1. adsorbate-free Cu(111), surface Cu atom (bonded to 9 Cu, and to C and Ru of the adsorbate; 0.1 Å above the adsorbate-free surface's top heavy atom; one of 2 alike) beside reacted tricarbonyl(1,3-cyclohexadiene)ruthenium (split into C8H8O2Ru (on Cu) and CO (on Cu)), surface coverage 1.14 nm⁻²: r²SCAN ΔSCF on r²SCAN+rVV10 geometries (remark: its lab check passed, but had no case like this; other products may be lower) EB(Cu 2p3/2) (EF = 0, calibrated to one experimental line) 932.83 eV, Cu 2p3/2 relative binding energy (substrate line set to zero) 0.02 eV, Cu 2p3/2 BE shift from the substrate line (initial-state part only) 0.02 eV, ΔBE_final(Cu 2p3/2) vs. substrate peak 0.00 eV